DFT results

r²SCAN+rVV10//rev-vdW-DF2 run on Rh(acac)3 adsorbed on Rh(111) precovered with 3.2 C2H5 per nm², 1.57 nm² cell, acac: acetylacetonate (remark: the same calculation in rev-vdW-DF2 missed its lab check on clean surfaces; the slab's lower magnetic state isn't used) finished: Ead (negative = bound) = -2.49 eV, shift in adsorption energy vs. the clean surface (positive if weaker) = 0.78 eV